According to r2SCAN+U, tetragonal Cs$_2$MnO$_4$Sn (space group No. 82) has an energy above hull (E$_{hull}$) of 31 meV per atom, a volumetric mass density of 5.13 g/cm³ and a SOC-corrected formation energy of -1.829 eV per atom.
According to r2SCAN, monoclinic Pd$_2$Pt$_4$Ta (space group No. 12) has a shear modulus of 83.9 GPa, a Young's modulus (Y) of 227 GPa, a negative ratio of transverse to axial strain of 0.35, a volumetric mass density of 18.2 g/cm³, a hydrostatic bulk modulus of 252 GPa and an A$_U$ of 0.65.
According to r2SCAN, Sr3Zn2Ga3 (space group Cmcm) has a Zn-site V$_{zz}$ of 5.41 ×10²¹ V/m², an EFG asymmetry parameter η at the Zn site of 0.07, a size of the Zn NMR quadrupolar coupling C$_Q$ of 16.0 MHz and a highest ν$_{NQR}$(Zn) of 4.78 MHz.
At the r2SCAN level, monoclinic Au$_2$Ca$_2$Mg (space group No. 12) shows a Ca 3d contribution to N(E$_F$) in states per eV per Ca atom of 0.47 and an Au 5d contribution to N(E$_F$) in states per eV per Au atom of 0.040.
At the r2SCAN level, orthorhombic NNa$_2$O$_2$P (space group No. 36) shows a Na-site V$_{zz}$ of 0.54 ×10²¹ V/m², an EFG asymmetry parameter η at the Na site of 0.31, a size of the Na NMR quadrupolar coupling C$_Q$ of 1.35 MHz, a highest ν$_{NQR}$(Na) of 0.688 MHz, a P-site V$_{zz}$ of -0.61 ×10²¹ V/m² and an EFG asymmetry parameter η at the P site of 0.97.
At the r2SCAN level, hexagonal NiPTi (space group No. 189) shows a wavelength of the reflectance dip of 670 nm and a dip reflectance of 45 %.
At the r2SCAN with spin–orbit coupling level, α-sulfur (space group No. 70) shows a spin-splitting energy ΔE (VB) of 0.00 meV, a valence-band spin-splitting constant of 0.00 eV Å, a spin-orbit-induced spin splitting in the conduction band of 0.00 meV and a spin-splitting coefficient α$_{CB}$ of 0.00 eV Å.
At the r2SCAN level, cubic AlLaScZn (space group No. 216) shows a shear modulus of 38.6 GPa, a Young's modulus (Y) of 95.7 GPa, a negative ratio of transverse to axial strain of 0.24, a volumetric mass density of 4.94 g/cm³, a hydrostatic bulk modulus of 61.8 GPa and an A$_U$ of 1.4.